Within HSE06-D3(BJ)//r2SCAN+rVV10, the etch step (*Si)GeH3 + HCl(g) → *SiH + GeH3Cl(g) (HCl breaking the last Ge-Si back bond) on H-terminated Si(111) with one H per top-layer Si atom (1.15 nm² slab cell) (remark: not checked against measurements) is found to have an E_ads of the reactant prior to reaction (more negative = stronger binding) of -0.18 eV, a reaction energy from the separated reactants to the separated products of -0.04 eV, an energy of reaction from the isolated reactants to the adsorbed products, without desorption of -0.27 eV and a desorption energy (E_des) of the gas-phase product of 0.23 eV.
Within ωB97M-V//r2SCAN+rVV10 with a CCSD(T) cluster correction, the etch step (*NH)(*O)2SiF + CH3F(g) → (*O)2SiF2···*NH(CH3) (CH3F adding across the Si-N back bond; NH in place of one of the site's O neighbours) on OH-covered SiO2 (101) surface (α-cristobalite model) with 4.9 (Si-O)3Si-OH groups per nm² (1.63 nm² slab cell) (remark: not checked against measurements) is found to have an E_ads of the reactant prior to reaction (more negative = stronger binding) of -0.32 eV and a reaction energy relative to the separated reactants of -0.52 eV.